crystal	space group	method	softest optical mode frequency at q = 0 (negative if unstable) [cm-1]
GaIn5N6	P-6m2	PET-OMat-S (machine-learned potential)	-173.0